Calculated properties

Within PBE0-D3(BJ)//ωB97X-D3(BJ), the unimolecular decomposition of SiHBr$_3$(g) to SiBr$_3$(g) and H(g) (remark: not checked against measurements) is found to have a bond dissociation energy at 0 K of 3.52 eV.
V_O in amorphous In-Zn-O (In:Zn = 1:1 at. ratio) (S2 (162-atom structural model)) was studied in r²SCAN + transition-state theory (remark: a learned potential made the glass; not checked against measurements), where its log10 of the defect's diffusivity in cm²/s (at 100 °C, Fermi level at the conduction band minimum, with trapping at charge 0) equals -20.3, its log10 of the defect's diffusivity in cm²/s (at 200 °C, Fermi level at the conduction band minimum, with trapping at charge 0) equals -16.5, its log10 of the defect's diffusivity in cm²/s (at 300 °C, Fermi level at the conduction band minimum, with trapping at charge 0) equals -14.1 and its log10 of the defect's diffusivity in cm²/s (at 400 °C, Fermi level at the conduction band minimum, with trapping at charge 0) equals -12.4.
A C atom (in a molecule with no bond to the surface; bonded to N and 2 C; C-N 1.36 Å, C-C 1.39 to 1.41 Å) of intact adsorbed benzotriazole on a-SiO$_2$ (4.1 OH/nm²) (surface coverage 0.69 nm⁻²) was studied in r²SCAN ΔSCF on r²SCAN+rVV10 geometries (remark: not checked against measurements; one small patch, and a learned potential made the glass; the surface is metastable, as it has a lower form), where its core-level C 1s binding-energy shift (relative to C bonded to N and 2 C in gaseous benzotriazole, 1.36, 1.39 and 1.41 Å from its heavy neighbours) equals -0.24 eV, its initial-state part of the C 1s shift (relative to C bonded to N and 2 C in gaseous benzotriazole, 1.36, 1.39 and 1.41 Å from its heavy neighbours) equals 0.52 eV and its final-state (screening) part of the C 1s shift (relative to C bonded to N and 2 C in gaseous benzotriazole, 1.36, 1.39 and 1.41 Å from its heavy neighbours) equals -0.76 eV.
Within DFT-PBEsol, the Cu vacancy on Al-terminated C2/m CuAl(11-1) (lowest-energy p(1×1) displacement pattern found for the top atoms, Miller indices for β = 125°) (remark: the same calculation in r2SCAN missed its lab check on pure metals' adatoms; a lower path may exist; another, rearranged cut of this plane is lower; this form of the face wouldn't be stable in equilibrium) is found to have a migration barrier (along [1-10]) of 1.52 eV and a migration barrier (across [1-10]) of 1.66 eV.
Within ωB97M-V//ωB97X-D3(BJ), the gas-phase addition of SiH$_2$Cl$_2$ to rhodium mono(acetylacetonate) producing RhH(SiHCl$_2$)(acac) (acac: acetylacetonate) (remark: this method missed its lab check on activation energies; a ground state's spin is unsure) is found to have a transition-state enthalpy at 298 K (relative to the separated reactants, singlet path, step 2 of 2) of -177.1 kJ/mol.
F on O's site in amorphous In-Ga-Zn oxide (In:Ga:Zn = 3:1:2) (at an O site originally bonded to Zn at 1.94 Å, Ga at 1.95 Å, Zn at 2.06 Å, In at 2.24 Å, Fermi level at the conduction band minimum, against ½F2 and ½O2) was studied in hybrid DFT (HSE06) (remark: a learned potential made the glass; not checked against measurements; one site in one model; may include the glass's own relaxation; in a larger cell the conduction band may take its electrons; includes a lasting rearrangement of the glass), where its formation energy (charge -1) equals 2.28 eV.
CH3C(CH)CH adsorbed on Al/Sc-terminated Al3Sc(111) was studied in rev-vdW-DF2, where its net Bader charge on the adsorbate equals -2.09 e, its work function change on adsorption (one adsorbate per 1.16 nm²) equals -0.32 eV and its highest harmonic wavenumber of the adsorbate equals 3022 cm-1.
the reaction Zn(Me-amd)* → Zn* + Me-amd* on Cu(111) (Me-amd: N,N'-dimethylacetamidinate) was studied in harmonic transition-state theory on RPBE//rev-vdW-DF2 (remark: the saddle has no imaginary mode on a rigid slab), where its log10 of the forward rate constant in s⁻¹ (200 °C) equals 8.2, its log10 of the forward rate constant in s⁻¹ (300 °C) equals 8.9, its log10 of the forward rate constant in s⁻¹ (400 °C) equals 9.4 and its log10 of the backward rate constant in s⁻¹ (300 °C, per site at unit coverages) equals 10.5.
Within RPBE, the RuAl(110)/B/RuAl(110) sandwich (CsCl-type RuAl, 7.9 B atoms per nm²) (bottom-to-top order, close-packed directions parallel) (remark: the same calculation in r2SCAN missed its lab check; an idealized interface) is found to have a work of separation (at the weakest cut) of 3.85 J/m².
An O atom (neighbours Ga at 1.88 Å (which has 4 O), Ga at 1.92 Å (5 O), Zn at 1.93 Å (5 O); 2.4 Å from the defect) at interstitial H (charge -1; as H on metal; nearest metals Ga at 1.7 Å, Ga at 2.0 Å, Ga at 2.5 Å, Zn at 2.9 Å and Ga at 3.1 Å) in amorphous GaZnO_x (Ga/Zn = 5/1) was studied in LAK on r²SCAN geometries (remark: such values missed their lab check; a learned potential made the glass; usually not the lowest form at this charge), where its quadrupole coupling C_Q of ¹⁷O equals 4.50 MHz and its field-gradient asymmetry η equals 0.03.
Within DFT (r2SCAN), InAs (F$\bar{4}$3m, #216) (tensile loading in the [110] direction, uniaxial stress state) is found to have a distance between the In-As neighbours that the load stretches most (at 0% tensile strain) of 2.646 Å, a distance between the In-As neighbours that the load stretches most (at 1% tensile strain) of 2.653 Å, a distance between the In-As neighbours that the load stretches most (at 2.5% tensile strain) of 2.664 Å, a distance between the In-As neighbours that the load stretches most (at 5% tensile strain) of 2.685 Å, a distance between the In-As neighbours that the load stretches most (at 7.5% tensile strain) of 2.709 Å and a distance between the In-As neighbours that the load stretches most (at 10% tensile strain) of 2.733 Å.
SiF$_3$CH$_3$ on CsCl-type RuSi(110) terminated by both Ru and Si was studied in rev-vdW-DF2 (remark: this method missed its lab check on binding energies), where its harmonic free energy of adsorption at 10 Pa (200 °C) equals 0.85 eV, its harmonic free energy of adsorption at 10 Pa (300 °C) equals 1.07 eV and its harmonic free energy of adsorption at 10 Pa (400 °C) equals 1.29 eV.